First-principles data

fluorinated anatase TiO2(101), with 10.3 F per nm², reaction Ti(NMe2)* + F* + HNMe2(g) → Ti(NMe2)2* + HF(g) at a top Ti atom (originally bonded to 4 O and 2 F), 1.16 nm² cell / rev-vdW-DF2//r2SCAN+rVV10 (remark: not checked against measurements; a state may be metastable) / reaction energy of the ligand uptake step: 1.14 eV
β-ZrF4(100), reaction Zr(CH3COO)3* + F* + CH3COOH(g) → Zr(CH3COO)4* + HF(g) at a top Zr atom (originally bonded to 6 F), 1.54 nm² cell / HSE06-D3(BJ)//r2SCAN+rVV10 (remark: not checked against measurements; a state may be metastable) / reaction energy of the ligand uptake step: 0.99 eV
ZnF2(110) surface, reaction Zn* + F* + Htfac(g) → Zn(tfac)* + HF(g) (tfac = trifluoroacetylacetonate) at a top Zn atom (originally bonded to 5 F), A = 1.65 nm² per surface cell / r2SCAN+rVV10 (remark: not checked against measurements) / reaction energy of the ligand uptake step: -0.41 eV
bare m-ZrO2(-111) surface, reaction Zr(OiPr)2* + iPrOH(g) → Zr(OiPr)3* + H* (on O) at a top Zr atom (originally bonded to 6 O), A = 1.33 nm² per surface cell / HSE06-D3(BJ)//r2SCAN+rVV10 (remark: not checked against measurements; a state may be metastable; crowded by its periodic images) / reaction energy of the ligand uptake step: -0.63 eV
α-AlF3(01-12) with one added AlF3 unit, reaction Al(CF3COO)* + F* + CF3COOH(g) → Al(CF3COO)2* + HF(g) at the added Al atom (originally bonded to 5 F), 1.92 nm² cell / r2SCAN+rVV10 (remark: not checked against measurements; a state may be metastable) / reaction energy of the ligand uptake step: -0.91 eV
fluorinated α-Al2O3 (0001) surface with an F coverage of 10.2 nm⁻², reaction Al(dmae)* + F* + Hdmae(g) → Al(dmae)2* + HF(g) (dmae = 2-dimethylaminoethoxide) at a top Al atom (originally bonded to 3 F and 3 O), restructured surface, 1.37 nm² supercell / r2SCAN+rVV10 (remark: not checked against measurements; the surface has many rebuilt forms, and lower ones may exist) / reaction energy of the ligand uptake step: -0.52 eV
CuI(110) surface, reaction Cu* + I* + CH4(g) → Cu(CH3)* + HI(g) at a top Cu atom (originally bonded to 3 I), A = 1.52 nm² per surface cell / ωB97M-V//r2SCAN+rVV10 (remark: not checked against measurements; includes a rearrangement of the surface) / reaction energy of the ligand uptake step: 3.65 eV
CoCl2(10-14) with one added CoCl2 unit, reaction Co* + Cl* + HCOOH(g) → Co(HCOO)* + HCl(g) at the added Co atom (originally bonded to 4 Cl), 1.49 nm² cell / RPBE//r2SCAN+rVV10 (remark: not checked against measurements; its electronic state is in doubt) / reaction energy of the ligand uptake step: 0.11 eV